First-principles data

crystal, space group, method, Ce 5d orbital occupancy per atom, centroid of the occupied Ce 5d PDOS (EF = 0) [eV], Ce 4f orbital occupancy per atom, centroid of the occupied Ce 4f PDOS (EF = 0) [eV], Fe 3d orbital occupancy per atom, centroid of the occupied Fe 3d PDOS (EF = 0) [eV]
Ce5Fe2B6, R-3m, r²SCAN, 2.4, -1.92, 1.1, -0.57, 6.7, -2.23